Relaxed structures from a DFT study of the aqueous cleavage of the Si-N bond of Si(SiH3)2(NH2)-NHSiH3 (a cluster model of silicon-rich nitride) by HF; 3 further explicit waters

They can include metastable forms and fragments. Learned potentials proposed many of the starting structures.

The reactants' complex (1 F, 19 H, 2 N, 3 O and 4 Si atoms, singlet), relaxed in B3LYP-D4 in a continuum of water:
29
pbc="F F F"
N 0.914 0.451 1.231
Si -0.862 0.444 0.721
Si -1.529 2.696 0.749
Si -1.99 -0.871 2.31
N -0.915 -0.214 -0.858
Si -1.27 -1.815 -1.413
F 2.304 1.393 -0.79
O 0.489 1.77 -2.615
O 1.792 -2.22 0.811
O 2.797 -1.075 -1.459
H 1.277 -0.527 1.296
H 1.51 0.919 0.477
H -2.995 2.758 0.519
H -0.837 3.463 -0.32
H -1.218 3.307 2.068
H -1.296 -2.163 2.543
H -2.029 -0.108 3.585
H -3.379 -1.123 1.851
H -0.571 0.434 -1.585
H -2.352 -1.799 -2.431
H -0.084 -2.466 -2.027
H -1.713 -2.609 -0.242
H 1.098 0.919 2.127
H 1.209 1.696 -1.928
H 0.087 2.638 -2.465
H 2.518 -2.602 1.326
H 2.208 -1.901 -0.031
H 2.208 -1.28 -2.201
H 2.626 -0.114 -1.248

The products' complex (1 F, 19 H, 2 N, 3 O and 4 Si atoms, singlet), relaxed in B3LYP-D4 in a continuum of water:
29
pbc="F F F"
N 1.859 -1.437 0.243
Si 1.102 0.295 -0.561
Si 0.198 -0.898 -2.385
Si 3.253 1.261 -0.662
N -1.622 2.463 1.169
Si -3.058 1.965 0.313
F 0.433 1.776 -1.211
O 0.223 0.412 0.866
O -0.331 -3.493 0.407
O -1.424 -1.49 1.906
H 2.256 -1.276 1.174
H 2.608 -1.837 -0.33
H 0.44 -0.177 -3.666
H -1.281 -1.009 -2.222
H 0.728 -2.281 -2.549
H 3.603 1.614 -2.067
H 3.274 2.53 0.121
H 4.354 0.4 -0.14
H -1.726 2.571 2.18
H -4.186 2.934 0.388
H -2.698 1.773 -1.11
H -3.507 0.682 0.906
H -1.161 3.302 0.808
H -0.389 1.201 0.933
H -0.83 -0.789 1.534
H -0.126 -4.241 0.987
H -0.818 -2.851 0.98
H -2.318 -1.223 1.642
H 1.144 -2.178 0.347

An intermediate (1 F, 19 H, 2 N, 3 O and 4 Si atoms, singlet), relaxed in B3LYP-D4 in a continuum of water:
29
pbc="F F F"
N 0.775 1.205 1.031
Si 1.154 -0.199 -0.435
Si 1.652 -1.829 1.196
Si 2.903 1.113 -1.319
N -0.49 0.019 -1.017
Si -1.02 -0.432 -2.611
F 1.45 -1.404 -1.691
O -1.74 0.372 2.435
O -2.144 -1.673 0.675
O -2.346 2.142 0.373
H 0.527 2.122 0.645
H 1.595 1.357 1.626
H 0.761 -3.013 1.028
H 3.052 -2.311 1.029
H 1.513 -1.364 2.606
H 4.18 0.345 -1.348
H 2.59 1.487 -2.728
H 3.167 2.378 -0.576
H -1.028 0.797 -0.622
H -0.13 0.046 -3.7
H -1.183 -1.899 -2.756
H -2.353 0.199 -2.8
H 0 0.933 1.654
H -1.546 -1.203 0.046
H -2.186 0.315 3.294
H -1.938 -0.473 1.962
H -1.737 -2.542 0.81
H -2.249 1.566 1.165
H -3.23 1.946 0.03

An intermediate (1 F, 19 H, 2 N, 3 O and 4 Si atoms, singlet), relaxed in B3LYP-D4 in a continuum of water:
29
pbc="F F F"
N 0.704 0.476 1.468
Si 1.29 -0.446 -0.282
Si 1.783 -2.442 0.852
Si 2.739 1.326 -0.812
N -0.473 -0.228 -0.81
Si -1.005 -0.788 -2.444
F 1.655 -1.215 -1.809
O -3.029 1.315 1.349
O -1.99 -0.994 1.354
O -1.183 2.328 -0.061
H 0.331 1.421 1.313
H 1.49 0.568 2.119
H 0.824 -3.486 0.4
H 3.155 -2.89 0.496
H 1.69 -2.323 2.331
H 2.212 2.014 -2.022
H 2.875 2.327 0.279
H 4.086 0.787 -1.136
H -0.731 0.795 -0.693
H -0.255 -0.045 -3.472
H -0.829 -2.248 -2.532
H -2.442 -0.439 -2.506
H -0.033 -0.044 1.961
H -1.094 -0.669 -0.07
H -2.471 -0.064 1.402
H -3.069 1.701 2.236
H -2.686 -1.659 1.256
H -1.974 1.981 0.532
H -1.569 2.944 -0.7

An intermediate (1 F, 19 H, 2 N, 3 O and 4 Si atoms, singlet), relaxed in B3LYP-D4 in a continuum of water:
29
pbc="F F F"
N 0.412 -1.201 -1.189
Si 0.756 0.368 -0.474
Si 3.002 0.989 -0.127
Si -0.975 1.841 0.168
N 0.627 -0.607 1.42
Si 0.976 0.363 2.884
F 0.747 1.126 -2.069
O -2.21 -1.373 1.327
O -2.323 -1.394 -1.474
O -1.597 0.497 -3.587
H 0.683 -2.04 -0.678
H 0.726 -1.292 -2.156
H 3.587 0.445 1.132
H 3.822 0.474 -1.26
H 3.165 2.468 -0.094
H -1.402 1.715 1.589
H -0.526 3.247 -0.034
H -2.178 1.632 -0.68
H -0.343 -0.98 1.45
H 1.298 1.742 2.454
H -0.219 0.362 3.753
H 2.137 -0.24 3.571
H 1.241 -1.429 1.391
H -2.399 -2.256 1.676
H -2.381 -1.441 0.359
H -1.321 -1.399 -1.398
H -2.556 -2.258 -1.846
H -0.763 0.771 -3.163
H -1.985 -0.13 -2.945
